DFT results

r²SCAN predicts that C (space group Fd-3m) (-1.5% uniaxial strain along [110]) has a ρ_calc of 3.583 g/cm3, a nearest-neighbor distance averaged over all atoms of 1.528 angstrom, a shortest bond length from C to its first coordination sphere of 1.528 angstrom, a longest C–neighbour distance in the first coordination sphere of 1.542 angstrom and a mean lateral strain ε_lat of 0.090 %. Experiment gives unstrained C (diamond, Fd-3m) a density of 3.51 g/cm³ (298 K, type I).

PBEsol predicts that yttrium sesquicarbide (Y₂C₃) (space group I4̄3d, #220) has a V/N of 13.5 Å3/atom.

revPBE predicts that titania (TiO₂) (space group Fm3̄m, #225) (lattice fixed to that of ZrO₂) has a calculated smallest valence-to-conduction band gap at the same k-point of 1.449 eV. As measured, unstrained TiO2 (anatase, I41/amd) has a smallest direct gap of 3.5 eV.

SCAN predicts that Ca1 Cu1 O1 S1 (space group Pmmm, #47) (remark: doubtful) has a density of states within about 0.2 eV of the Fermi energy of 0.196 states/eV per atom.

MS2 gives Cl2 I1 Na3 (space group P3̄m1, #164) (+2.4% equibiaxial strain in (0001), other strain components zero) a calculated smallest valence-to-conduction band gap at the same k-point of 3.615 eV.

MACE-MPA-0 (machine-learned potential) gives Al3 Hf1 Ni3 Zr2 (space group Amm2, #38) (+1.5% isotropic strain within the (001) plane) a V/N of 16.2 Å3/atom.

PBEsol gives TiWO5 (space group Pmn21) a V/N of 13.1 Å3/atom.

PBEsol predicts that cubic perovskite lead metastannate (space group Pm3̄m, #221) has a ρ_calc of 9.173 g/cm3, a nearest-neighbor distance averaged over all atoms of 2.206 angstrom, a unit cell dimension a of 4.075 angstrom and an average of the 6 shortest interatomic distances from the Sn site of 2.038 angstrom. In the lab, PbSnO3 (phase not stated) shows a density of 8.1 g/cm³.

LDA gives GeSiP2 (space group P3m1) (at 2 GPa) a hole conductivity effective mass (directional harmonic mean) of 0.374 mₑ.

PBE gives ordered Cd₀.₅Zn₀.₅Te (space group P3m1, #156) a compression modulus of 38 GPa.

PET-OMAD-S (machine-learned potential) gives cesium silver bismuth iodide (Cs₂AgBiI₆) (space group P4/mmm, #123) (remark: without LO-TO splitting) a highest phonon wavenumber at q = 0 (without LO–TO splitting) of 112 cm^-1.

LDA predicts that Pb1 S1 Te1 Zn1 (space group R3m, #160) (remark: doubtful: it relaxed to a cell whose proportions differ from the given one's by over 8%) has an elastic stiffness c44 of 28.48 GPa, a polycrystalline Poisson's ratio ν (Hill average) of 0.342, a speed of sound (longitudinal, polycrystalline) of 3.570 km s⁻¹, a transverse sound velocity vt of the polycrystalline aggregate of 1.750 km s⁻¹ and a θD from the mean sound velocity of 203.9 K.